cubic RhAl in Pm3̄m, W_Rh defect by DFT-r2SCAN → point-defect relaxation volume from a 216-site supercell calculation 3.8 Å3, nearest defect atom–Al distance 2.58 Å, net atomic charge of the W defect atom from Bader analysis -2.69 e
α-quartz SiO₂ in P3₂21, (B_Si + V_O) complex, most stable geometry for each charge state by DFT-r2SCAN (remark: the pair may not be bound; not checked against measurements) → relaxation volume for q = -1, EF at the VBM -21.1 Å3, relaxation volume in charge state -1 with the Fermi level at the conduction band minimum -36.0 Å3, sensitivity of the defect formation energy to biaxial tensile strain in the (001) plane, charge state -1, electron chemical potential at the VBM 69 meV/%, lowest slope of formation energy vs. tensile strain among defect orientations, uniaxial stress along [100], charge -1, Fermi level at the valence band maximum 0 meV/%, upper limit over orientations of the formation energy vs. tensile strain slope, uniaxial stress along [100], charge -1, Fermi energy at the valence band edge 63 meV/%
C54-TiSi₂, Zr_Ti defect by DFT-r2SCAN (remark: not checked against measurements) → V_rel 8.4 Å3, strain derivative of the formation energy under tensile biaxial strain in the (001) plane -125 meV/%, formation energy change per unit tensile strain under [100] uniaxial stress -63 meV/%
HfO2 in Pca21, C on O's site next to F on O's site, in its lowest form at each charge by DFT-HSE06 (remark: not checked against measurements) → relaxation volume for q = +1, EF at the VBM 7.2 Å3, relaxation volume in charge state +1 with the Fermi level at the conduction band minimum 8.6 Å3, sensitivity of the defect formation energy to biaxial tensile strain in the (001) plane, charge state +1, electron chemical potential at the VBM -96 meV/%, dE_f/dε (uniaxial stress ∥ [100], tensile ε > 0, q = +1, EF = E_VBM) 20 meV/%
monoclinic ZrO₂ in P2₁/c, (F_O + Hᵢ) complex, most stable geometry for each charge state by DFT-HSE06 (remark: not checked against measurements) → relaxation volume ΔV_rel of the 0 charge state 1.5 Å3, strain derivative of the formation energy in charge state 0 under tensile biaxial strain in the (001) plane -46 meV/%, slope of defect formation energy vs. axial tensile strain, uniaxial stress in the [100] direction, q = 0 -25 meV/%
wurtzite ZnO in P6₃mc, Heᵢ defect, at the energy minimum of the migration path by DFT-PBEsol (remark: not checked against measurements) → relaxation volume ΔV_rel of the 0 charge state 3.1 Å3
4H-SiC in P63mc, interstitial N, in its lowest form at each charge by DFT-r2SCAN (remark: not checked against measurements) → relaxation volume ΔV_rel of the 0 charge state 11.5 Å3, strain derivative of the formation energy in charge state 0 under tensile biaxial strain in the (001) plane -332 meV/%, strain sensitivity of the defect formation energy under [100] uniaxial tensile stress, signed minimum over orientations (q = 0) -189 meV/%, strain derivative of the defect formation energy for uniaxial stress along [100] (tensile strain positive), charge state 0, maximum over defect orientations -21 meV/%
beta-Ga2O3 in C2/m, Tc on Ga's site, in its lowest form at each charge by DD-r2SCAN (remark: not checked against measurements) → relaxation volume for q = +1, EF at the VBM 3.9 Å3, relaxation volume in charge state +1 with the Fermi level at the conduction band minimum 11.1 Å3
wurtzite AlN in P63mc, interstitial Ag, in the lowest form on its migration path by DFT-r2SCAN (remark: not checked against measurements) → relaxation volume for q = +1, EF at the VBM 17.8 Å3, relaxation volume in charge state +1 with the Fermi level at the conduction band minimum 24.5 Å3
hexagonal NbSi₂ in P6₂22, N_Si defect by DFT-r2SCAN → point-defect relaxation volume from a 243-site supercell calculation -5.1 Å3, nearest defect atom–Si distance 1.98 Å, off-center displacement of the N defect atom 0.63 Å, net atomic charge of the N defect atom from Bader analysis -1.67 e
anatase (TiO₂), Hᵢ defect, most stable geometry for each charge state by DD-r2SCAN (remark: not checked against measurements) → relaxation volume for q = +1, EF at the VBM 2.7 Å3, relaxation volume in charge state +1 with the Fermi level at the conduction band minimum 2.5 Å3, sensitivity of the defect formation energy to biaxial tensile strain in the (001) plane, charge state +1, electron chemical potential at the VBM -29 meV/%, lowest slope of formation energy vs. tensile strain among defect orientations, uniaxial stress along [100], charge +1, Fermi level at the valence band maximum -25 meV/%, upper limit over orientations of the formation energy vs. tensile strain slope, uniaxial stress along [100], charge +1, Fermi energy at the valence band edge 2 meV/%
A-type La₂O₃, Si_La defect, most stable geometry for each charge state by DFT-HSE06 (remark: not checked against measurements) → relaxation volume for q = -1, EF at the VBM 5.9 Å3, relaxation volume in charge state -1 with the Fermi level at the conduction band minimum 5.0 Å3, sensitivity of the defect formation energy to biaxial tensile strain in the (001) plane, charge state -1, electron chemical potential at the VBM -51 meV/%, lowest slope of formation energy vs. tensile strain among defect orientations, uniaxial stress along [100], charge -1, Fermi level at the valence band maximum -15 meV/%, upper limit over orientations of the formation energy vs. tensile strain slope, uniaxial stress along [100], charge -1, Fermi energy at the valence band edge 4 meV/%
zinc blende AlAs, As_Al defect, most stable geometry for each charge state by DFT-r2SCAN (remark: not checked against measurements) → relaxation volume ΔV_rel of the 0 charge state 9.1 Å3, strain derivative of the formation energy in charge state 0 under tensile biaxial strain in the (001) plane -45 meV/%, slope of defect formation energy vs. axial tensile strain, uniaxial stress in the [110] direction, q = 0 -22 meV/%
cubic Al₂Y in Fd3̄m, Alᵢ defect, most favourable hollow-site position identified, excluding dumbbell configurations by DFT-r2SCAN → point-defect relaxation volume from a 96-site supercell calculation 26.4 Å3
wurtzite GaN in P6₃mc, Cr_Ga defect, most stable geometry for each charge state by DFT-HSE06 (remark: not checked against measurements) → relaxation volume ΔV_rel of the 0 charge state 1.2 Å3, strain derivative of the formation energy in charge state 0 under tensile biaxial strain in the (001) plane -61 meV/%, strain sensitivity of the defect formation energy under [100] uniaxial tensile stress, signed minimum over orientations (q = 0) -53 meV/%, strain derivative of the defect formation energy for uniaxial stress along [100] (tensile strain positive), charge state 0, maximum over defect orientations -4 meV/%
diamond cubic Si, (V_Si + V_Si) complex, most stable geometry for each charge state by DFT-r2SCAN → relaxation volume for q = +1, EF at the VBM -22.2 Å3, relaxation volume in charge state +1 with the Fermi level at the conduction band minimum -25.0 Å3, min. slope of formation energy vs. (001) biaxial tensile strain across orientational variants of the defect, q = +1, EF = VBM 97 meV/%, largest (most positive) strain derivative of the formation energy among defect orientations, (001) biaxial tension, charge state +1, Fermi level at the valence band maximum 315 meV/%, lowest slope of formation energy vs. tensile strain among defect orientations, uniaxial stress along [110], charge +1, Fermi level at the valence band maximum -1 meV/%, upper limit over orientations of the formation energy vs. tensile strain slope, uniaxial stress along [110], charge +1, Fermi energy at the valence band edge 297 meV/%
zircon-type HfSiO₄, V_Si defect, most stable geometry for each charge state by DFT-r2SCAN (remark: a doubtful state; not checked against measurements) → relaxation volume for q = -4, EF at the VBM 6.7 Å3, relaxation volume in charge state -4 with the Fermi level at the conduction band minimum -9.2 Å3, sensitivity of the defect formation energy to biaxial tensile strain in the (001) plane, charge state -4, electron chemical potential at the VBM -1 meV/%, lowest slope of formation energy vs. tensile strain among defect orientations, uniaxial stress along [100], charge -4, Fermi level at the valence band maximum -6 meV/%, upper limit over orientations of the formation energy vs. tensile strain slope, uniaxial stress along [100], charge -4, Fermi energy at the valence band edge 5 meV/%
monoclinic ordered Hf₀.₅Zr₀.₅O₂ in Pc, Hᵢ defect, ordered phase of the alloy, lowest-energy point on the hopping path by DFT-HSE06 (remark: a rival form or path lies close; not checked against measurements) → relaxation volume for q = -1, EF at the VBM 2.8 Å3, relaxation volume in charge state -1 with the Fermi level at the conduction band minimum 1.1 Å3
cubic Mo₃Si in Pm3̄n, Mo_Si antisite paired with an Si interstitial, minimum-energy arrangement from the configurations searched by DFT-r2SCAN → point-defect relaxation volume from a 128-site supercell calculation 26.2 Å3, Bader net charge of the molybdenum atom in the antisite defect -0.02 e, Q_Bader(Si_i) -0.40 e
alpha-Al, Fᵢ defect, at the energy minimum of the migration path by DFT-PBEsol (remark: this method missed its lab check) → V_rel 13.5 Å3
bixbyite In₂O₃, Heᵢ defect, at the energy minimum of the migration path by DFT-PBEsol (remark: not checked against measurements) → relaxation volume ΔV_rel of the 0 charge state 2.4 Å3
α-Al₂O₃, Co_Al defect, most stable geometry for each charge state by DFT-r2SCAN (remark: not checked against measurements) → relaxation volume for q = +1, EF at the VBM 0.3 Å3, relaxation volume in charge state +1 with the Fermi level at the conduction band minimum 8.2 Å3
fcc Cu, (Ti_Cu + V_Cu) complex, at the energy minimum of the migration path by RPBE (remark: a rival form or path lies close; the same calculation in PBEsol missed its lab check) → V_rel 0.3 Å3
periclase (MgO), Cu_Mg defect, most stable geometry for each charge state by DFT-HSE06 (remark: not checked against measurements) → relaxation volume for q = -1, EF at the VBM 4.7 Å3, relaxation volume in charge state -1 with the Fermi level at the conduction band minimum -5.6 Å3, sensitivity of the defect formation energy to biaxial tensile strain in the (001) plane, charge state -1, electron chemical potential at the VBM -67 meV/%, dE_f/dε (uniaxial stress ∥ [110], tensile ε > 0, q = -1, EF = E_VBM) -32 meV/%